DFT results

## w-AlN, zirconium–scandium defect pair (ZrAl–ScAl), charge 0, spin 1/2, about C1 symmetry, nucleus: Al with 4 N at 1.86 to 1.91 Å, 3.08 Å from the atom with the most spin
r2SCAN on HSE06 geometries results
remark: the isotropic part lacks core polarization
isotropic ²⁷Al HFCC: -1.15 MHz
²⁷Al anisotropic hyperfine constant b (A∥ = a + 2b): 4.12 MHz